First-principles data

We ran evGW0@r2SCAN on Pb2SBr2 (R-3m) and found that its calculated bandgap energy is 2.38 eV.
When CrAg3 (No. 139) is calculated with r2SCAN+rVV10, the volume is 16.7 Å3/atom.
We ran PET-OMat-S (machine-learned potential) on NaTlZn2P2 (No. 164) and found that its volume is 22.7 Å3/atom.
When La2Co2Si (No. 166) is calculated with PBEsol (remark: without LO-TO splitting), the maximum zone-center phonon frequency (no LO-TO splitting) is 395 cm-1.
We ran PBEsol on Mn2Au4Pd3 (No. 12) (on the lattice of Mn2Au4Cu3) and found that its density of states within about 0.2 eV of the Fermi energy is 0.435 states/eV per atom, its spin polarisation of the electronic states near the Fermi level is -37.69 % and its max. atomic spin moment m_s is 3.836 μB.
We ran r2SCAN+D3(BJ) on HfTi2S2Se4 (No. 156) and found that its bulk modulus B_0 is 39 GPa.
We ran r2SCAN-L on Na2LaSbSe4 (P2/m) and found that its hole effective mass (harmonic mean over directions) is 0.475 m_e.
We ran BEEF-vdW on Sr2FeWO6 (Fm-3m) (spins ferromagnetic) (remark: doubtful: the cell isn't fully relaxed) and found that its E_f is -2.43 eV atom⁻¹.
We ran LDA on 1T-Gd2CCl2 (remark: doubtful) and found that its hole effective mass (harmonic mean over directions) is 0.983 m_e.
When α-O (C2/m) (started as C2/c) is calculated with rVV10+SOC, the magnetic moment is 1.00 μ_B/atom.
We ran PBEsol on CdP2 (Pna21) (+1% biaxial strain in the (100) plane) and found that its electron effective mass is 0.52 m_e.
When C6H4S4 (No. 2) (at 1.5 GPa) is calculated with HSE06+D3(BJ), the lowest q = 0 optical phonon frequency ν_opt (minus sign if imaginary) is 32.02 cm-1.